r²SCAN+SOC run on TaRh2 (Cmcm), -3.6% biaxial strain in the (010) plane finished: calculated electronic band gap = 0.0 eV
MACE-MPA-0 (machine-learned potential) run on Mo3Cu (Immm) finished: V/N = 15 Å³ per atom
HSEsol run on AlZnTi (P-6m2, No. 187) finished: lowest q = 0 optical phonon frequency ν_opt (minus sign if imaginary) = 105.4 cm^-1
PBEsol run on HfLaN2 (R-3m, No. 166) finished: V/N = 14 Å³ per atom